DFT results

Within rev-vdW-DF2, Ta(CH3O)(NH) adsorbed on the N-terminated (10-11) surface of ε-TaN is found to have a shortest Ta-N distance (adsorbate Ta, surface N) of 2.08 Å, a shortest bond from adsorbate Ta to surface Ta of 2.79 Å, a shortest N-Ta distance (adsorbate N, surface Ta) of 2.16 Å, an intramolecular C–H bond length of the adsorbed species of 1.10 Å, an intramolecular Ta–O bond length of the adsorbed species of 1.89 Å and an intramolecular C–O bond length of the adsorbed species of 1.41 Å.